Computed values

* alpha-cristobalite SiO2 (101) surface carrying 4.9 × 10¹⁴ single silanols/cm², gain peak (mostly the O-H stretch of hydrogen-bonded OH bonded to Si; the lower in wavenumber of 2 such) in the infrared difference spectrum (after less before, reacting groups only, field normal to the surface, 20 cm-1 line width) of the step O-H* + SiMe3(OEt) → O-SiMe2(OEt)* + CH4, cell covering 1.6 square nanometres: r2SCAN+rVV10 (remark: such values missed their lab check in r2SCAN+rVV10; the product may have lower forms) harmonic vibrational wavenumber ν̃ 3434 1/cm